{"compound": "C15b Laves phase CaMgNi4", "method": "r2SCAN meta-GGA", "largest atomic moment [μB]": 0.39, "magnetisation [T]": 0.19, "size of the spin polarisation at Fermi level [%]": 46, "lead of parallel spins over the best other order [meV per magnetic atom]": 9}
{"compound": "Ti2ON", "space_group": "I41/amd, tetragonal", "method": "DFT (PBE)", "volume [Å³/atom]": 10}
{"compound": "Li5Tl2", "space_group": "R-3m", "method": "DFT (PBE)", "density [g/cm³]": 5.56, "energy above competing phases [meV/atom]": -2, "cohesive energy [eV/atom]": 1.96, "states at Fermi level [per eV per atom]": 0.35}
{"compound": "AlCr(BO3)2", "space_group": "R-3, rhombohedral", "method": "r2SCAN+U, quasi-harmonic to first order", "mean linear thermal expansion at 300 K by r2SCAN+U [10⁻⁶/K]": 5.0, "mean linear thermal expansion from 300 to 1000 K by r2SCAN+U [10⁻⁶/K]": 6.8, "mean Grüneisen parameter at 300 K by r2SCAN+U": 1.10}